When an O atom (bonded to 3 Ga at 1.81 to 1.88 Å) in amorphous In-Ga oxide (In:Ga = 1:5) (defect-free, quenched sample 8) is calculated with HSE06 on r²SCAN geometries (remark: such values missed their lab check; a learned potential made the glass), the quadrupole coupling C_Q of ¹⁷O is 6.14 MHz. When a Pd<sub>Si</sub> center in 4H-SiC (4H polytype, charge -1, spin 3/2, on the hexagonal site of Si, about C3v symmetry, nucleus: Si with 4 C at 1.83 to 1.90 Å, 3.09 Å from the atom with the most spin, mean of 6 alike) is calculated with HSE06 (remark: the isotropic part lacks core polarization), the principal ²⁹Si hyperfine value (smallest in size) is 0.81 MHz, the principal ²⁹Si hyperfine value (middle in size) is 1.39 MHz and the principal ²⁹Si hyperfine value (largest in size) is 1.61 MHz.